Simulation summary

TiSi2 [Cmcm], In on Si's site, the lowest of the inequivalent sites; r2SCAN; q_Bader(In) -0.05 e; In site moment, m(In) 0 μB; V_rel 10.1 Å3; d_min(In-Si) 2.61 angstrom; d_min(In-Ti) 2.76 angstrom
cubic indium(III) phosphide [F-43m, #216], point defect Ir_In, charge +2, atom: In with 4 P at 2.54 to 2.66 Å, 4.1 Å from the defect; r2SCAN; QTAIM atomic charge of In in the ground state 0.81 e; Bader charge difference Δq of In (defective minus pristine crystal) -0.01 e